Computed values

TiTa3NbC5 (Imm2, No. 44), (010) surface, 6.7-Å-thick slab
functional: PBE
remark: doubtful
D(E) averaged from about 0.2 eV below to about 0.2 eV above EF: 0.344 states/eV per atom

MnAs (Pnma, No. 62), (100) surface, 10.8-Å-thick slab
functional: PBE
D(E) averaged from about 0.2 eV below to about 0.2 eV above EF: 0.502 states/eV per atom
spin polarisation in the vicinity of the Fermi level: -26.07 %
largest atomic spin magnetic moment: 3.410 μ_B

AuNiSb2 (P-3m1, No. 164)
functional: PBE
D(E) averaged from about 0.2 eV below to about 0.2 eV above EF: 0.446 states/eV per atom
⟨vF⟩: 6.551 10⁵ m/s

LaPd2Zn (P63/mmc), (10-10) surface, 3.8 Å film
functional: PBEsol
D(E) averaged from about 0.2 eV below to about 0.2 eV above EF: 0.640 states/eV per atom

C54 TiSi2 (Fddd, No. 70), (010) surface, 4.1-Å-thick slab
functional: PBEsol
D(E) averaged from about 0.2 eV below to about 0.2 eV above EF: 0.770 states/eV per atom

CuAsS, (001)-oriented film, ca. 11 Å thick, outermost arsenic exchanged for silver
functional: r²SCAN
remark: doubtful
D(E) averaged from about 0.2 eV below to about 0.2 eV above EF: 0.070 states/eV per atom

PdAuSn8 (C222, No. 21)
functional: r²SCAN
D(E) averaged from about 0.2 eV below to about 0.2 eV above EF: 0.342 states/eV per atom

VTiCN (R3m, No. 160), (11-20) surface, 5.9-Å-thick slab
functional: PBE
D(E) averaged from about 0.2 eV below to about 0.2 eV above EF: 0.604 states/eV per atom

MgAg2Al (Fm-3m, No. 225), (110) surface, 4.6-Å-thick slab
functional: rev-vdW-DF2
D(E) averaged from about 0.2 eV below to about 0.2 eV above EF: 0.292 states/eV per atom

SbAs (R3m, No. 160), (11-20) surface, 18.3-Å-thick slab
functional: PBEsol+D3(BJ)
D(E) averaged from about 0.2 eV below to about 0.2 eV above EF: 0.220 states/eV per atom

TiMoC (I-4m2, No. 119), (100) surface, 4.2-Å-thick slab
functional: LDA
D(E) averaged from about 0.2 eV below to about 0.2 eV above EF: 0.719 states/eV per atom

PtNiAl2 (Pmn21, No. 31), (100) surface, 6.2-Å-thick slab
functional: PBE
D(E) averaged from about 0.2 eV below to about 0.2 eV above EF: 0.459 states/eV per atom

WTiC2 (P-6m2), (11-20) surface, 5.4 Å film
functional: PBEsol
remark: doubtful: the k-mesh, or the interpolation on it, may be too coarse
D(E) averaged from about 0.2 eV below to about 0.2 eV above EF: 0.474 states/eV per atom

FeB-type LaSi, (010) surface, 7.9-Å-thick slab
functional: PBE
D(E) averaged from about 0.2 eV below to about 0.2 eV above EF: 0.702 states/eV per atom

HfTiMo2C4 (C2/m, No. 12), (010) surface, 4.7-Å-thick slab
functional: r²SCAN
D(E) averaged from about 0.2 eV below to about 0.2 eV above EF: 0.363 states/eV per atom

CoNiAl2 (P21, No. 4), (001) surface, 13.7-Å-thick slab
functional: WC
D(E) averaged from about 0.2 eV below to about 0.2 eV above EF: 0.725 states/eV per atom